First-principles data

1. CuAg2Ni3O6 [C2/m]: OFR2 (remark: doubtful: it includes the strain energy of another functional's geometry) energy relative to the composition-weighted average of CuNiO$_{2}$ and AgNiO$_{2}$ in their C2/m forms 36.59 meV atom⁻¹